orthorhombic copper germanate, P_O center (3-fold site), 1 of 24 replaced / rVV10 (remark: not the ground state) / largest spin moment on one atom: 0.625 μB
Ir1 K4 O4 (C2/m, monoclinic), F_O center, 1 of 16 replaced / r2SCAN+D3(BJ) / largest spin moment on one atom: 1.354 μB